First-principles data

| Compound | System | Theory | Ru 3d5/2 core-level binding energy relative to E_F (calibrated against one experimental peak) [eV] | Ru 3d5/2 binding energy shift relative to the substrate peak [eV] |
|---|---|---|---|---|
| O-precovered Ru(0001) (0.25 ML, hcp sites, 2×2) | surface Ru atom (bonded to 9 Ru, and to O of the adsorbate; 1.2 Å below the adsorbate-free surface's top heavy atom) beside intact adsorbed MeOH, coverage = 0.99/nm2 | PBEsol ΔSCF on r2SCAN+rVV10 geometries | 279.75 | -0.24 |